DFT results

- Mo atom occupying an Zr site in amorphous ZrB2, site-averaged: DFT-r2SCAN (remark: not checked against measurements; a learned potential made the glass) substitution energy (against bulk Mo and bulk Zr) 1.21 eV
- Ni in place of one Al atom 2.7 Å below the Al-terminated γ-TiAl(110) surface, indices of the four-atom cell: BEEF-vdW on rescaled rev-vdW-DF2 geometries (remark: the same calculation in rev-vdW-DF2 missed its lab check on pure metals) substitution energy (Ni taken from ferromagnetic solid Ni, Al returned to solid Al) 0.28 eV, segregation energy (from the like site 5.5 Å deep, negative if this site is favored) -0.08 eV
- Ru_Zr defect 1.1 Å beneath the Si-terminated (021) surface of ZrSi2, axes c < a < b: r2SCAN+rVV10 on rescaled rev-vdW-DF2 geometries (remark: the same calculation in rev-vdW-DF2 missed its lab check on pure metals) substitution energy (Ru taken from solid Ru, Zr returned to solid Zr) 1.32 eV, segregation energy (from the like site 4.6 Å deep, negative if this site is favored) -1.54 eV
- substitutional C on the Si site 2.8 Å below the Si/Ti-terminated C54-TiSi2(131) surface, C relaxes to an off-site position, axes chosen so that a < b < c: r2SCAN+rVV10 on rescaled rev-vdW-DF2 geometries (remark: the same calculation in rev-vdW-DF2 missed its lab check on pure metals) substitution energy (C taken from gaseous CH4 minus 2 H2, Si returned to solid Si) 3.87 eV, segregation energy (from the like site 4.6 Å deep, negative if this site is favored) -0.38 eV
- As_Rh in Rh(110) (site depth 5.2 Å): r2SCAN+rVV10 on rescaled rev-vdW-DF2 geometries (remark: the same calculation in rev-vdW-DF2 missed its lab check on pure metals) substitution energy (As taken from gaseous AsH3 minus 3/2 H2, Rh returned to solid Rh) -0.85 eV
- Zn_Ni defect 0.7 Å beneath the Si-terminated (111) surface of NiSi2, structural relaxation displaces zinc from the site: BEEF-vdW on rescaled rev-vdW-DF2 geometries (remark: the same calculation in rev-vdW-DF2 missed its lab check on pure metals) substitution energy (Zn taken from solid Zn, Ni returned to ferromagnetic solid Ni) 1.81 eV, segregation energy (from the like site 3.8 Å deep, negative if this site is favored) -1.16 eV
- S replacing one Si atom in the outermost atomic layer of the Si-terminated (112) surface of tetragonal WSi2, structural relaxation displaces sulfur from the site: RPBE on rescaled rev-vdW-DF2 geometries (remark: the same calculation in rev-vdW-DF2 missed its lab check on pure metals) substitution energy (S taken from gaseous H2S minus H2, Si returned to solid Si) -0.27 eV, segregation energy (from the like site 4.4 Å deep, negative if this site is favored) -1.86 eV
- F_Ta defect 1.2 Å beneath the Si-terminated (10-12) surface of TaSi2, structural relaxation displaces fluorine from the site: rev-vdW-DF2 (remark: this method missed its lab check on pure metals; metastable, as the impurity lies over 1 eV lower away from the site) substitution energy (F taken from gaseous HF minus ½ H2, Ta returned to solid Ta) 1.97 eV, segregation energy (from the like site 4.2 Å deep, negative if this site is favored) -2.23 eV
- single Mg-for-Co substitution 0.9 Å under the mixed Co–Si termination of CoSi(100), structural relaxation displaces magnesium from the site: RPBE on rescaled rev-vdW-DF2 geometries (remark: the same calculation in rev-vdW-DF2 missed its lab check on pure metals; the clean slab may be magnetic) substitution energy (Mg taken from solid Mg, Co returned to ferromagnetic solid Co) 0.76 eV
- Cl in place of one Si atom 4.5 Å below the Si-terminated hexagonal MoSi2(10-11) surface: r2SCAN+rVV10 on rescaled rev-vdW-DF2 geometries (remark: the same calculation in rev-vdW-DF2 missed its lab check on pure metals) substitution energy (Cl taken from gaseous HCl minus ½ H2, Si returned to solid Si) 4.50 eV
- H_Ni defect 0.2 Å beneath the Al/Ni-terminated (110) surface of NiAl, H sits at the side of the vacancy, whose formation is included: BEEF-vdW on rescaled rev-vdW-DF2 geometries (remark: the same calculation in rev-vdW-DF2 missed its lab check on pure metals) substitution energy (H taken from gaseous ½ H2, Ni returned to ferromagnetic solid Ni) 0.93 eV, segregation energy (from the like site 4.2 Å deep, negative if this site is favored) -0.80 eV
- O_Co defect 4.1 Å beneath the Al/Co-terminated (110) surface of CoAl, structural relaxation displaces oxygen from the site: RPBE on rescaled rev-vdW-DF2 geometries (remark: the same calculation in rev-vdW-DF2 missed its lab check on pure metals) substitution energy (O taken from gaseous H2O minus H2, Co returned to ferromagnetic solid Co) 2.17 eV
- single Ru-for-Ni substitution 0.5 Å under the mixed Ni–Si termination of NiSi(111), lattice constants ordered b < a < c: BEEF-vdW on rescaled rev-vdW-DF2 geometries (remark: the same calculation in rev-vdW-DF2 missed its lab check on pure metals) substitution energy (Ru taken from solid Ru, Ni returned to ferromagnetic solid Ni) 0.28 eV, segregation energy (from the like site 4.0 Å deep, negative if this site is favored) 0.26 eV
- Hf in place of one Ni atom 3.8 Å below the Ni-terminated δ-Ni2Si(100) surface, axes b < a < c: rev-vdW-DF2 (remark: this method missed its lab check on pure metals; the clean slab may be magnetic; a whole plane shifted sideways, so it may depend on the slab's size) substitution energy (Hf taken from solid Hf, Ni returned to ferromagnetic solid Ni) 0.94 eV
- Ag_Ru in Ru(10-10) (site depth 4.6 Å): RPBE on rescaled rev-vdW-DF2 geometries (remark: the same calculation in rev-vdW-DF2 missed its lab check on pure metals) substitution energy (Ag taken from solid Ag, Ru returned to solid Ru) 1.79 eV
- N in place of one Al atom 2.8 Å below the Al-terminated RuAl(100) surface, N relaxes off the site: BEEF-vdW on rescaled rev-vdW-DF2 geometries (remark: the same calculation in rev-vdW-DF2 missed its lab check on pure metals) substitution energy (N taken from gaseous NH3 minus 3/2 H2, Al returned to solid Al) 4.52 eV, segregation energy (from the like site 5.8 Å deep, negative if this site is favored) -0.32 eV
- single Br_Si defect 3.1 Å beneath the Si-terminated PtSi(011) surface, lattice constants ordered b < a < c: rev-vdW-DF2 (remark: this method missed its lab check on pure metals) substitution energy (Br taken from gaseous HBr minus ½ H2, Si returned to solid Si) 3.29 eV, segregation energy (from the like site 5.1 Å deep, negative if this site is favored) 0.15 eV
- Sn in place of one Co atom in the top plane of the Co/Si-terminated CoSi2(110) surface, Sn relaxes off the site: rev-vdW-DF2 (remark: this method missed its lab check on pure metals) substitution energy (Sn taken from solid α-Sn, Co returned to ferromagnetic solid Co) 0.43 eV, segregation energy (from the like site 3.8 Å deep, negative if this site is favored) -3.40 eV
- Ni in place of one Mo atom 0.6 Å below the Si-terminated Mo3Si(110) surface: rev-vdW-DF2 (remark: this method missed its lab check on pure metals) substitution energy (Ni taken from ferromagnetic solid Ni, Mo returned to solid Mo) 0.42 eV, segregation energy (from the like site 4.1 Å deep, negative if this site is favored) -0.70 eV
- Hf_Al in Al(111) (site depth 2.4 Å): r2SCAN+rVV10 on rescaled rev-vdW-DF2 geometries (remark: the same calculation in rev-vdW-DF2 missed its lab check on pure metals) substitution energy (Hf taken from solid Hf, Al returned to solid Al) -0.93 eV, segregation energy (from the like site 4.7 Å deep, negative if this site is favored) 0.22 eV
- B-substituted Ir(100) (one host atom replaced in the top layer), structural relaxation displaces boron from the site: r2SCAN+rVV10 on rescaled rev-vdW-DF2 geometries (remark: the same calculation in rev-vdW-DF2 missed its lab check on pure metals; the real surface reconstructs, unlike this one) substitution energy (B taken from gaseous BH3 minus 3/2 H2, Ir returned to solid Ir) -1.42 eV, segregation energy (from the like site 3.8 Å deep, negative if this site is favored) -2.07 eV
- N_W in W(100) (site depth 1.5 Å), structural relaxation displaces nitrogen from the site: r2SCAN+rVV10 on rescaled rev-vdW-DF2 geometries (remark: the same calculation in rev-vdW-DF2 missed its lab check on pure metals; metastable, as a structure with a displaced host atom lies over 1 eV lower) substitution energy (N taken from gaseous NH3 minus 3/2 H2, W returned to solid W) 0.53 eV, segregation energy (from the like site 4.6 Å deep, negative if this site is favored) -2.76 eV
- Si_Ta defect at a depth of 3.3 Å in N-terminated ε-TaN(10-11): RPBE on rescaled rev-vdW-DF2 geometries (remark: the same calculation in rev-vdW-DF2 missed its lab check on pure metals) substitution energy (Si taken from solid Si, Ta returned to solid Ta) 2.57 eV
- O_Rh defect 2.3 Å beneath the Al/Rh-terminated (110) surface of RhAl, structural relaxation displaces oxygen from the site: r2SCAN+rVV10 on rescaled rev-vdW-DF2 geometries (remark: the same calculation in rev-vdW-DF2 missed its lab check on pure metals; metastable, as the impurity lies over 1 eV lower away from the site) substitution energy (O taken from gaseous H2O minus H2, Rh returned to solid Rh) 2.55 eV